DFT results

Within r2SCAN+rVV10//rev-vdW-DF2, the sublimation 2 Sn(Me)3(OH)(s) → Sn2C6H20O2(g) (chain structure, space group P21, an ordered model of a disordered crystal) (remark: the same calculation in rev-vdW-DF2 missed its lab check on differences between like compounds) is found to have a magnitude of the static lattice energy (vibrations neglected) of 177.6 kJ mol⁻¹ and a sublimation enthalpy ΔH_sub at 298 K of 169.6 kJ mol⁻¹.
Within r2SCAN+rVV10, Mo(CO)6 adsorbed on a full inhibitor layer of 2,2,6,6-tetramethyl-3,5-heptanedione (enol) (bound by Hthd + OH* → C11H19O2* + H2O; 1.8 per nm²) on amorphous Al2O3 with 7.2×10¹⁴ OH/cm² (1.11 nm² periodic slab model) (remark: not checked against measurements; one patch of a glass that a learned potential made; the slab has a lower form) is found to have a ΔE_ads for the molecularly adsorbed state (negative = stable) of -0.40 eV.
an N vacancy near the interface of SiO2 on polar GaN surfaces (GaN side of interface 2, the N-face (000-1) of GaN facing SiO2, 5.9 Å in, 4 Ga neighbours) was studied in DFT-HSE06 (remark: one site in one model; not converged with the cell's size; an unsure charge correction; this method missed its lab check), where its +3/+1 trap level above the GaN valence band edge equals 0.56 eV, its E_C − E_t (+3/+1, GaN) equals 2.65 eV, its ε(+3/+1) − E_VBM, a-SiO2 equals 1.64 eV and its energy from the +3/+1 transition level up to the amorphous SiO2 CBM equals 5.84 eV.
the reaction Ir(cod)(Cp)* → Ir(cod)* + (Cp)* on Ir(111) (cod: 1,5-cyclooctadiene) was studied in RPBE//rev-vdW-DF2 (remark: this method puts whole depositions too far uphill), where its ΔE of reaction with adsorbates at infinite separation equals -2.21 eV.